Computed values

We ran TPSS on neutral Cu at an interstitial site (Cuᵢ) in NaSnSb (No. 186) (supercell size: 24 atoms, reference: pure elements) (remark: doubtful: it includes the strain energy of another functional's geometry) and found that its defect formation energy is 1.00 eV. When a neutral As vacancy in zinc-blende InAs (F-43m) (32-atom cell, In-rich) is calculated with PET-OMat-S+D3(BJ) (machine-learned potential), the defect formation energy is 1.86 eV. When neutral Cu at an interstitial site (Cuᵢ) in WVS₄ (No. 187) (supercell size: 24 atoms, reference: pure elements) is calculated with DFT (r2SCAN) (remark: doubtful: it includes the strain energy of another functional's geometry), the defect formation energy is 0.44 eV. We ran DFT (PBE) on neutral Cu at an interstitial site (Cuᵢ) in orthorhombic tridymite (silica) (No. 20) (Si-rich limit, 36-atom supercell) (remark: doubtful: it includes the strain energy of another functional's geometry) and found that its defect formation energy is 3.80 eV. When a neutral missing N atom (VN) (site 3 of 8) in GeSi₅N₈ (No. 6) (supercell size: 42 atoms, reference: pure elements) is calculated with DFT (r2SCAN) (remark: doubtful: it includes the strain energy of another functional's geometry), the defect formation energy is 6.00 eV. We ran PW91 on neutral antisite Si on the Nb sublattice (SiNb) in C11b niobium disilicide (Si-rich limit, 27-atom supercell) (remark: doubtful: it includes the strain energy of another functional's geometry) and found that its defect formation energy is 2.26 eV. We ran DFT (PBEsol) on a neutral potassium-on-rubidium antisite defect in rubidium potassium tin oxide (RbKSn2O3) (R-3m) (biaxially strained by +1% in the (0001) plane (ordered-cell indices), supercell of 28 atoms, chemical potentials of the pure elements) and found that its defect formation energy is -0.03 eV. We ran DFT (r2SCAN) on a neutral missing Si atom (VSi) (next to 1 Ge and 3 Si) in GeSi₄C (No. 156) (supercell size: 24 atoms, reference: pure elements) and found that its defect formation energy is 2.42 eV. When a neutral Fe vacancy in NaFeO2 (C2/m) (32-atom cell, from the pure elements) is calculated with DFT (PBEsol) (remark: doubtful), the defect formation energy is 1.79 eV. When a neutral missing B atom (VB) in antifluorite diberyllium boride (Be-rich limit, 48-atom supercell) is calculated with MS2 (remark: doubtful: it includes the strain energy of another functional's geometry), the defect formation energy is 0.43 eV. We ran PET-OMAD-S (machine-learned potential) on neutral Li at an interstitial site (Liᵢ) in ZnCd₃Te₄ (No. 215) (supercell size: 32 atoms, reference: pure elements) and found that its defect formation energy is -0.74 eV. We ran DFT (PBEsol) on a neutral missing K atom (VK) (site 1 of 3) in K₆Si₂O₇ (No. 14) (supercell size: 30 atoms, reference: pure elements) and found that its defect formation energy is 3.55 eV. We ran DFT (r2SCAN) on a neutral Mo vacancy in WMoO6 (P4mm) (32-atom cell, from the pure elements) (remark: doubtful: it includes the strain energy of another functional's geometry) and found that its defect formation energy is 19.26 eV. We ran DFT (PBE) on a neutral missing Pb atom (VPb) in Pb₂SSe (No. 166) (supercell size: 28 atoms, reference: pure elements) (remark: doubtful) and found that its defect formation energy is 2.36 eV. When a neutral missing N atom (VN) in Al₂NP (No. 156) (supercell size: 36 atoms, reference: pure elements) is calculated with DFT (PBE), the defect formation energy is 3.38 eV. We ran SCAN on a neutral Ta vacancy in TaVN (P4/nmm) (24-atom cell, from the pure elements) (remark: doubtful: it includes the strain energy of another functional's geometry) and found that its defect formation energy is 2.88 eV.